r2SCAN+rVV10 gives KScTe2 [#140] a net spin moment of 0.00 μB per atom.

HSE06+D3 predicts that stibioclaudetite (SbAsO3) [#14] has a theoretical Eg of 4.46 eV.

r2SCAN predicts that KAlTe2 [#122] has a theoretical Eg of 2.74 eV.

Boltzmann transport at a constant relaxation time (r2SCAN's bands fitted to HSE06's, without spin-orbit coupling) predicts that Na2PtH4 [#139] (temperature: 600, bands: hse06, doping: 21) has a p-type PF_max (600 K, τ = 10 fs) of 30.2 μW/(cm K²), a p-type PF_max (best axis, 600 K, τ = 10 fs) of 59.1 μW/(cm K²) and a p-type PF_best/PF_worst at 600 K and the optimal doping for the best axis of 3.6.

r2SCAN gives K2CaBeF6 [#225] a net spin moment of 0.00 μB per atom.

r2SCAN predicts that Pa2HO3 [#115] has a net spin moment of 0.49 μB per atom.

LDA gives La7Lu [#225] a theoretical Eg of 0.00 eV.

r2SCAN+D4 gives AuSiP [#160] a V/N of 20.0 Å3/atom.

PBE predicts that LiFe2P2 [#139] has a ΔHf of -0.63 eV per atom.

r2SCAN predicts that RbTlTi2O5 [#8] has a low-frequency dielectric constant of 18.5.

r2SCAN predicts that Ruddlesden-Popper Sr2ZrO4 has an electronic dielectric constant of 3.88, a wavenumber of the softest optical phonon of 25 cm-1, a highest phonon frequency at Γ with the non-analytical term correction of 740 cm-1, a largest principal refractive index of 1.99 and a largest principal component of the Born dynamical charge on zirconium of 5.81 e.

r2SCAN+rVV10 gives RbMo3O9 [P6/mmm] a net spin moment of 0.00 μB per atom.

r2SCAN predicts that Zr3AlC2 MAX phase [P63/mmc] has a planar-surface αs of 50 %, a plasmonic quality factor −ε1/ε2 at 633 nm of 0.00, a reflectance at 633 nm of 45 %, an absolute reflectance anisotropy between polarizations at 633 nm of 12 points and a ratio of the two largest principal plasma energies (smaller/larger) of 1.

r2SCAN, harmonic gives YMgCdIn [#47] a lowest Γ-point optical phonon frequency (r2SCAN, negative if imaginary) of 69 cm-1, a largest vibrational wavenumber at the Brillouin-zone centre (r2SCAN, LO shift omitted) of 213 cm-1, a minimum r2SCAN phonon frequency at cell-doubling zone-boundary points (negative if imaginary) of -25 cm-1, a r²SCAN minimum phonon frequency (negative if imaginary, otherwise set to 0) of -25 cm-1 and a maximum phonon energy ħω_max (r²SCAN) of 221 cm-1.

r2SCAN gives LiDyO2 [#14] a ΔHf of -3.19 eV per atom.

r2SCAN+rVV10 predicts that KBaP [#194] has a theoretical Eg of 0.97 eV.